{"compound": "zinc-blende SiGe", "space_group": "F-43m", "system": "Ga on Si's site next to Ga on Si's site, an ordered alloy, charge -1, spin 1/2, about C2v symmetry, nucleus: Ge with 2 Si at 2.37 Å and 2 Ga at 2.44 Å, with the most spin", "method": "DD-PBE0 on HSE06 geometries", "remark": "the cell is far too small for this state; the isotropic part lacks core polarization", "isotropic ⁷³Ge hyperfine coupling a [MHz]": 2.08, "axial ⁷³Ge hyperfine coupling b (A∥ = a + 2b) [MHz]": -5.58}
{"compound": "rutile GeO2", "space_group": "P42/mnm", "system": "Ag on Ge's site, charge 0, spin 1/2, about D2h symmetry, nucleus: Ge with 6 O at 1.82 to 1.92 Å, 3.48 Å from the atom with the most spin, mean of 4 alike", "method": "DD-PBE0 on HSE06 geometries", "remark": "the isotropic part lacks core polarization", "isotropic ⁷³Ge hyperfine coupling a [MHz]": 0.54, "axial ⁷³Ge hyperfine coupling b (A∥ = a + 2b) [MHz]": -0.39}
{"compound": "α-Ge", "system": "Ga–vacancy complex (Ga_Ge–Va_Ge), at the measured lattice, charge -2, spin 1/2, about Cs symmetry, nucleus: Ge with 4 Ge at 2.45 Å, 4.29 Å from the atom with the most spin, mean of 2 alike", "method": "PBEsol on HSE06 geometries", "remark": "probably depends on the cell's size; sensitive to the k-mesh; the isotropic part lacks core polarization", "isotropic ⁷³Ge hyperfine coupling a [MHz]": -3.70, "axial ⁷³Ge hyperfine coupling b (A∥ = a + 2b) [MHz]": -0.99}